DFT results

reaction IrFCl(g) + e⁻ → IrCl⁺(g) + F⁻(g) + e⁻ | r2SCAN-D4//ωB97X-D3(BJ) (remark: not checked against measurements) | thermodynamic threshold energy at 0 K: 10.64 eV
the gas-phase ion-pair formation e⁻ + SiMe3(NMe2) → SiMe2(NMe2)⁺ + CH3⁻ + e⁻ | CCSD(T)//ωB97X-D3(BJ) (remark: not checked against measurements) | thermodynamic threshold energy at 0 K: 9.24 eV
reaction GeHCl$_{2}$(g) + e⁻ → GeHCl⁺(g) + Cl⁻(g) + e⁻ | CCSD(T)//ωB97X-D3(BJ) (remark: not checked against measurements) | thermodynamic threshold energy at 0 K: 8.43 eV
the gas-phase dissociative electron attachment e⁻ + YH(vinyl)2 → Y(vinyl)2⁻ + H | r2SCAN-D4//ωB97X-D3(BJ) (remark: not checked against measurements) | thermodynamic threshold energy at 0 K: 2.51 eV
PBr + O⁺ + 2e⁻ channel in the electron ionization of gas-phase POBr | r2SCAN-D4//ωB97X-D3(BJ) (remark: not checked against measurements) | thermodynamic threshold energy at 0 K: 20.06 eV
gas-phase dissociative electron attachment e⁻ + GeCl2(NCMe) → GeCl(NCMe)⁻ (as loosely held pieces) + Cl, NCMe: acetonitrile | B2GP-PLYP-D3(BJ)//ωB97X-D3(BJ) (remark: not checked against measurements) | thermodynamic threshold energy at 0 K: 2.80 eV
the gas-phase dissociative ionization e⁻ + MoMeF2 → MoMeF⁺ + F + 2 e⁻ | PBE0-D3(BJ)//ωB97X-D3(BJ) (remark: not checked against measurements) | thermodynamic threshold energy at 0 K: 13.35 eV
gas-phase dissociative ionization e⁻ + AlH2(OiPr) → AlH(OiPr)⁺ + H + 2 e⁻ | CCSD(T)//ωB97X-D3(BJ) (remark: not checked against measurements) | thermodynamic threshold energy at 0 K: 10.26 eV
the gas-phase dissociative ionization e⁻ + Al(MeCp) → Al⁺ + MeCp + 2 e⁻ | PBE0-D3(BJ)//ωB97X-D3(BJ) (remark: not checked against measurements) | thermodynamic threshold energy at 0 K: 9.96 eV
the gas-phase dissociative electron attachment e⁻ + HfCl3(acac) → HfCl3 + acac⁻, acac: acetylacetonato | PBE0-D3(BJ)//ωB97X-D3(BJ) (remark: not checked against measurements) | thermodynamic threshold energy at 0 K: 2.78 eV
the gas-phase dissociative electron attachment e⁻ + SnMe2(iPr) → SnMe2⁻ + iPr | PBE0-D3(BJ)//ωB97X-D3(BJ) (remark: not checked against measurements) | thermodynamic threshold energy at 0 K: 0.54 eV
the gas-phase dissociative ionization e⁻ + ZnCl2(thf) → ZnCl2 + THF⁺ + 2 e⁻, thf: tetrahydrofuran | r2SCAN-D4//ωB97X-D3(BJ) (remark: not checked against measurements) | thermodynamic threshold energy at 0 K: 9.71 eV